optB88-vdW//rev-vdW-DF2 gives dissociation of adsorbed Rh(cyclo[C(CHCH₃)CHCHCHCH]) into Rh* and cyclo[C(CHCH₃)CHCHCHCH]* on Rh(100) (remark: this method puts whole depositions too far uphill; an adsorbate's ring lies on the surface, and has nearly left its metal) a reaction energy with each species adsorbed separately of -0.17 eV.

r²SCAN on HSE06 geometries predicts that C on B's site next to a vacancy of B in BN (F-43m) (charge 0, spin 1, about Cs symmetry, nucleus: B with 4 N at 1.52 to 1.59 Å, 1.52 Å from the atom with the most spin, mean of 2 alike) has a C_Q(¹¹B) of -0.49 MHz and a ∫(ρ↑ − ρ↓) dV over the atom's Voronoi cell of -0.004 electrons.

LDA gives GaN in the flat-layer P6_3/mmc-type hexagonal structure (planarity imposed), with Li on 8.33% and Ti on 16.7% of cation sites (fully relaxed, single Ga₃₆Ti₈Li₄N₄₈ SQS) (remark: not checked against measurements) a relative energy (wurtzite phase = 0) of 268.0 meV per formula unit.

binary-encounter-Bethe (BEB) theory on G0W0 levels//ωB97X-D3(BJ) gives gaseous Rh(thd) (name: (2,2,6,6-tetramethyl-3,5-heptanedionato)rhodium) (remark: not checked against measurements; a ground state's spin is unsure; spin-contaminated) an electron-impact TICS at 50 eV of 39.9 Å², an electron-impact TICS at 70 eV of 42.2 Å², an electron-impact TICS at 100 eV of 41.1 Å², an electron-impact TICS at 200 eV of 32.9 Å², an electron-impact TICS at 500 eV of 19.4 Å² and an electron-impact TICS at 1000 eV of 11.8 Å².

r2SCAN gives NiAl (Pm3̄m, No. 221) (constant hydrostatic P = −2 GPa, (110)[001] shear, other σ_ij relaxed, stress and strain referenced to the state under P alone) a lowest phonon frequency at 14% shear strain (small-supercell wavevectors, translational modes excluded, negative if imaginary) of 2.06 THz and a lowest phonon frequency at 17.5% shear strain (small-supercell wavevectors, translational modes excluded, negative if imaginary) of 1.21 THz.

r²SCAN+rVV10//rev-vdW-DF2 gives CH₃CCHC(CH₂)O* → CH₃CCHCCH₂* + O*, Al/Cu-terminated θ-CuAl₂(101) (remark: the same calculation in rev-vdW-DF2 missed its lab check) a barrier height from the adsorbed reactant to the transition state of 0.35 eV.

r²SCAN+rVV10 gives a surface Ta atom (bonded to 5 N, and to Si of the adsorbate; 0.5 Å below the adsorbate-free surface's top heavy atom) beside intact adsorbed SiF4 on clean, distorted cubic TaN(100) surface (surface concentration Γ = 0.65 nm⁻²) (remark: the thin slab distorts; the surface is metastable, as it has a lower form; partly dissociated, with a bond stretched by over 18%) a minimum Ta–N bond length of 2.16 Å, a longest Ta–N bond of 2.34 Å and a d(Ta–Si_ads) of 2.69 Å.

PBEsol gives the polar Pca2₁ phase of HfO₂ with 12.5 cat.% Al and compensating vacancies on 3.12% of O sites (Hf₂₈Al₄O₆₂ SQS supercell, one configuration, matched to the polar phase's (111) plane at -2% biaxial strain, own lowest-energy orientation) (remark: not checked against measurements) a shortest pseudocubic lattice parameter of 4.939 Å, an intermediate pseudocubic lattice constant of 4.985 Å and a longest pseudocubic lattice parameter of 5.190 Å.

HSE06 gives a F substitutional on O neighboring a Fe substitutional on Ga (FO–FeGa) in monoclinic Ga₂O₃ (charge 0, spin 2, on the O site with 3 Ga at a mean 1.91 Å and the Ga site with 6 O at a mean 2.00 Å, about C1 symmetry, nucleus: F with 2 Ga at 1.90 to 2.13 Å and 1 Fe at 2.26 Å, part of the defect, 2.26 Å from the atom with the most spin) (remark: in a test radical the isotropic part was over 25% off the all-electron value) a ¹⁹F isotropic hyperfine interaction A_iso of 61.4 MHz and a ¹⁹F axial hyperfine parameter (A∥ − a_iso)/2 of 12.6 MHz.

PBEsol on HSE06 geometries predicts that a Hf substitutional on Si neighboring a Si-on-N antisite (HfSi–SiN) in β-Si₃N₄ (charge 0, spin 1/2, on the N site with 3 Si at a mean 1.74 Å, about C1 symmetry, nucleus: Si with 3 N at 1.74 to 1.76 Å and 1 Si at 2.35 Å, 2.35 Å from the atom with the most spin) has a ∫(ρ↑ − ρ↓) dV over the atom's Voronoi cell of 0.018 electrons.

r²SCAN molecular dynamics gives the recoil ejection of SiBr from the surface of Br/Si(100)-(2×1) (two Br per dimer, one on each atom) (17.36 eV of recoil energy imparted along the outward normal to the entire SiBr moiety, attached via 3 Si–Si bonds with its Si lying 2.10 Å beneath the topmost atom, 1.18 nm² simulation cell, 0 K, single run) a SiBr height at 9.39 fs relative to its initial position of 0.52 Å, a SiBr height at 19.23 fs relative to its initial position of 1.03 Å, a SiBr height at 29.38 fs relative to its initial position of 1.52 Å, a SiBr height at 39.95 fs relative to its initial position of 2.00 Å, a SiBr height at 52.88 fs relative to its initial position of 2.56 Å and a SiBr height at 64.61 fs relative to its initial position of 3.04 Å.

HSE06-D3//r²SCAN+rVV10 predicts that NH2 adsorbed on fluorinated hexagonal La2O3(0001), with 15.0 F per nm² (coverage 0.83 per nm², intact) (remark: not checked against measurements; one of several forms of this termination; the surface is metastable, as it has a lower form) has an adsorption energy, negative when adsorption is favourable of -0.72 eV.

r2SCAN gives MgZnO2 (Pmc21) with Si on 12.5% of the Zn sites (2.6×10²¹ cm⁻³) (ordered alloy, periodic array of neutral dopants, at the undoped r2SCAN lattice, site symmetry m, no spin-orbit coupling) (remark: not checked against measurements; the host is distorted throughout the cell; the conduction band edge is ill-defined) an energy shift on doping of the lowest component of the split conduction band minimum of -1.041 eV, a CB-edge spectral weight in the lowest split level of 52 %, a doping-induced shift of the second-lowest level of the split conduction band edge of 1.372 eV and a spectral weight of the first excited sublevel of the split conduction band minimum (CBM) of 36 %.

TASK gives a Si vacancy near the interface of HfO2/SiO2 on Si0.75Ge0.25(001) strained to Si (3.1 Å into the Si0.75Ge0.25 from interface 1, the upper (001) face of Si0.75Ge0.25 against SiO2) (remark: one site in one model; a metastable level in HSE06; a nearby site is lower; a lower state of another sort isn't counted; the same calculation in HSE06 missed its lab check) a 0/-1 CTL relative to the Si₀.₇₅Ge₀.₂₅ VBM of 0.31 eV.

HSE06-D3(BJ)//r²SCAN+rVV10 gives the reaction O-Mg(C5H5)* + O3 → O-Mg(C5H5O3)* (oxidant's insertion; following O-H* + MgCp2 → O-Mg(C5H5)* + CpH; the grafted Mg is bonded to one O and one OH of the surface) on α-cristobalite SiO₂(101) surface with a single-silanol density of 4.9 nm⁻² (1.63 nm² surface cell) (remark: not checked against measurements; a barrierless path may exist; a higher saddle may lie on the way; a spin crossing wasn't calculated; one determinant describes ozone poorly; other bonds change too; the saddle covers only part of the step; the saddle may be that of another motion) a reaction barrier referenced to the starting point of the path of 0.32 eV and a transition-state energy relative to the separated reactants of -1.88 eV.

HSE06 predicts that wurtzite ZnO with Sc on 12.5% of the cation sites and compensating vacancies on 6.25% of the cation sites (stress-free, one quasi-random Zn39Sc6O48 cell) (remark: the same calculation in r2SCAN+rVV10 missed its lab check) has a high-frequency dielectric constant perpendicular to the c axis of 3.59 and an out-of-plane optical dielectric constant (parallel to c) of 3.64.